{"compound": "reactant complex of the gas-phase protolysis Cu(Me-amd) + HI → CuI + HMe-amd", "system": "singlet; HMe-amd: N,N'-dimethylacetamidine, Me-amd: N,N'-dimethylacetamidinate", "method": "ωB97X-D3(BJ)", "ΔS(298 K, 1 bar) relative to separated reactants [J/(mol K)]": -143.5, "Cu···H separation in the additional bonding contact between the reactants [Å]": 1.52, "Mayer bond order of the additional Cu–H bond between the two reactants": 0.48, "sum of Hirshfeld charges on the atoms of the first reactant [e]": 0.08}